{"formula": "BiVSe₄", "sg": "Pnna", "xc": "SevenNet-l3i5 (machine-learned potential)", "enthalpy of formation [eV/atom]": -0.3}
{"formula": "AgZn₂GaS₄", "sg": "Ama2", "xc": "r2SCAN-L", "remark": "doubtful: it includes the strain energy of another functional's geometry", "enthalpy of formation [eV/atom]": -0.7}